r2SCAN+rVV10 run on a single Ni adatom on Ta(110) under 1.5% of biaxial compression (remark: not checked against measurements) finished: lowest hopping diffusion barrier = 0.468 eV